ScRe4Si2 (space group Cmmm) by r²SCAN => net spin moment 0.00 Bohr magnetons per atom
AuReO4 (space group Cmcm) by HSE => calculated smallest direct gap 3.41 eV
Ga2O3 (space group R3m) by r2SCAN+rVV10 => ΔEf -2.06 eV per atom [lab value: Ga2O3 (C2/m): formation enthalpy -1089 kJ/mol (298.15 K)]
RbNi2Si2 (space group I4/mmm) by GGA-PBEsol => ΔEf -0.16 eV per atom
Be2VO3F3 (space group C2) by r²SCAN => static εr 5.0
Sr3Sc2O5Cl2 (space group I4/mmm) by r²SCAN => ρ 4.19 g/cc, decomposition energy (negative if stable) -2 meV per atom, cohesive energy (E_coh) 5.89 eV per atom
NbOBr3 (space group P-42_1m) by r2SCAN+D4 => ΔEf -1.58 eV per atom [lab value: NbOBr3 (phase not stated): formation enthalpy -179.3 kcal/mol (298 K)]
Pd3CdPb2 (space group P6/mmm) by GGA-PBEsol => ρ(300 K) 27.5 uOhm cm